First-principles data

AgRh4Sc5 (P4/mmm) | DFT (r2SCAN) | mean Bader charge (Sc): 1.57 e | mean Bader charge (Rh): -1.66 e | mean Bader charge (Ag): -1.20 e
C8H7N3O4 (P-1) | r2SCAN+rVV10 | mean Bader charge (C): 0.78 e | mean Bader charge (H): 0.39 e | mean Bader charge (O): -1.25 e | mean Bader charge (N): -1.33 e
Sn2Pt2Y (P4/nmm) | DFT (r2SCAN) | mean Bader charge (Y): 1.81 e | mean Bader charge (Pt): -1.41 e | mean Bader charge (Sn): 0.50 e
Ni2SbSe3 (R-3m) | r2SCAN+rVV10 | mean Bader charge (Ni): 0.29 e | mean Bader charge (Sb): 0.43 e | mean Bader charge (Se): -0.33 e
NaKCsAs (P-3m1) | r2SCAN+rVV10 | mean Bader charge (Cs): 0.60 e | mean Bader charge (K): 0.70 e | mean Bader charge (Na): 0.75 e | mean Bader charge (As): -2.05 e
Cu4Pd15Rh (P4/mmm) | DFT (r2SCAN) | mean Bader charge (Rh): 0.14 e | mean Bader charge (Pd): -0.09 e | mean Bader charge (Cu): 0.31 e
Pt2PdIr (P4/mmm) | DFT (r2SCAN) | mean Bader charge (Ir): 0.16 e | mean Bader charge (Pd): 0.08 e | mean Bader charge (Pt): -0.12 e
Ag2La5N2 (Ima2) | r2SCAN+rVV10 | mean Bader charge (La): 1.41 e | mean Bader charge (Ag): -1.72 e | mean Bader charge (N): -1.81 e
Co6TmGe6 (P6/mmm) | DFT (r2SCAN) | mean Bader charge (Tm): 1.58 e | mean Bader charge (Co): -0.15 e | mean Bader charge (Ge): -0.11 e
Co2SrSi2 (Cmcm) | DFT (r2SCAN) | mean Bader charge (Sr): 1.41 e | mean Bader charge (Co): -0.70 e | mean Bader charge (Si): 0.00 e
BaSrMnS3 (Pnma) | r2SCAN+rVV10 | mean Bader charge (Ba): 1.45 e | mean Bader charge (Sr): 1.54 e | mean Bader charge (Mn): 1.13 e | mean Bader charge (S): -1.37 e
Zn8MgY3 (R3m) | DFT (r2SCAN) | mean Bader charge (Y): 1.47 e | mean Bader charge (Mg): 1.48 e | mean Bader charge (Zn): -0.73 e
Mn2BiTlO6 (R3) | r2SCAN+U | mean Bader charge (Tl): 1.57 e | mean Bader charge (Bi): 1.96 e | mean Bader charge (Mn): 1.80 e | mean Bader charge (O): -1.19 e
CrAc2O6 (C2/c) | DFT (r2SCAN) | mean Bader charge (Cr): 2.18 e | mean Bader charge (Ac): 2.31 e | mean Bader charge (O): -1.13 e
ZnAu3Mg2Y3 (Amm2) | DFT (r2SCAN) | mean Bader charge (Y): 1.69 e | mean Bader charge (Mg): 1.42 e | mean Bader charge (Au): -2.54 e | mean Bader charge (Zn): -0.28 e
BeYCsF6 (P2_1/m) | DFT (r2SCAN) | mean Bader charge (Cs): 0.93 e | mean Bader charge (Y): 2.43 e | mean Bader charge (Be): 1.78 e | mean Bader charge (F): -0.86 e